AlGeAsO6 (Pmn21) | r2SCAN+rVV10 | effective mass of electrons: 0.35 m0
ScMo3B8 (Fmmm) | r2SCAN meta-GGA | formation energy from the elements: -0.53 eV atom⁻¹
KBaAgGeTe4 (I222) | HSE06 hybrid DFT | calculated band-gap energy: 0.66 eV
Sr3TeO6 (P-1) | HSE06 hybrid DFT | calculated smallest direct band-gap energy E_g,dir: 5.22 eV | calculated band gap with SOC: 5.23 eV | D_calc: 5.60 g cm⁻³ | formation energy with respect to competing phases: -173 meV per atom
GdAl23Ge6O48 (Pm) | PBE0 | average volume per atom: 9.9 Å3/atom
CsKIn2F6 (P21/m) | r2SCAN+rVV10 | shear modulus G: 14 GPa | modulus of elasticity: 36 GPa
Ca3Al2Hf2SiO12 (I41/acd), (110) surface | r2SCAN meta-GGA (remark: perhaps lowered by a distortion) | surface formation energy: 2.67 J/m²
Ag11V4O16 (P1) | r2SCAN+U | incompressibility: 58 GPa
Ir6ZnAl5 (P4/mmm) | r2SCAN meta-GGA | D_calc: 13.97 g cm⁻³ | formation energy with respect to competing phases: 9 meV per atom | energy of cohesion: 6.12 eV atom⁻¹ | DOS at E_F: 0.11 per eV per atom
(H3O)PbFe5(HSO4)6(SO4)6 (P1) | r2SCAN+U | incompressibility: 22 GPa
Ni11Ru11Al20Te2 (P-4m2), (001) face | PET-MAD, on structures that it relaxed and DFT didn't (remark: on (001), next to Ni and Ru) | MLIP energy of adjacent coadsorbed H2 fragments (MLIP-relaxed structures): 0.35 eV
Ta15C14 (Immm) | r2SCAN meta-GGA | formation energy from the elements: -0.69 eV atom⁻¹
Zr2CoGa8 (P4/mmm), (001) surface, sites: 2 | RPA, on RPBE's structures | ΔE_ads of CO at the RPA level: -1.02 eV
FeNi8Ga3 (P4/mmm), double counting: fixed, kelvin: 600 | r2SCAN+DMFT at 600 K with a fixed double counting | spectral weight on magnetic ions normalised to the total at the poorer edge of the DMFT energy gap, assigned 0 if there is no gap or a broad band sets it: 0.00 %
Pd2Ag (I4/mmm) | r2SCAN meta-GGA | shear modulus G: 51 GPa | modulus of elasticity: 139 GPa
RuBe8Ge7P16 (P-4), (101) face | r2SCAN meta-GGA (remark: may be polar) | surface formation energy: 1.20 J/m²
double perovskite La2NiPtO6, (10-2) face | r2SCAN meta-GGA | surface formation energy: 1.47 J/m²
Hf2SnO5 (Pca21) | r2SCAN meta-GGA | average volume per atom: 13.1 Å3/atom
BaAl2HfO6 (P-1) | r2SCAN meta-GGA | incompressibility: 99 GPa
Rb13Ag2P5 (P63/mmc) | r2SCAN+rVV10 | formation energy from the elements: -0.35 eV atom⁻¹
CaLuHfO3N (Pnma) | PBE0 | calculated band-gap energy: 4.75 eV
CsRb2As2Cl9 (P-3m1) | r2SCAN+rVV10 | incompressibility: 19 GPa
Ce6MgN8 (Fm-3m) | r2SCAN meta-GGA | average volume per atom: 15.8 Å3/atom
Cu3NbO4 (I23) | r2SCAN+U | average volume per atom: 13.3 Å3/atom